Calculated properties

[r²SCAN+rVV10] Sc3Ge2 in R-3, rhombohedral, neutral vacancy on the Sc sublattice (13-fold site), 30-atom cell, Sc-rich: ΔE_f = 2.52 eV
[PBEsol] BiAsSe in Pnma, (110) surface, 5.2 Å film: electron affinity (EA) = 3.68 eV